Computed values

H_i in a-In-Hf-Zn-O (In:Hf:Zn = 3:1:2), charge -1, as a hydroxyl whose O is bonded to Zn at 2.08 Å, In at 2.25 Å, In at 2.34 Å, with the next O 1.77 Å from H by r²SCAN (remark: a learned potential made the glass; this method's wavenumbers just missed their lab check) → harmonic O-H stretch wavenumber 3291 cm-1, O-H bond length 0.984 Å, Bader charge of H 0.59 e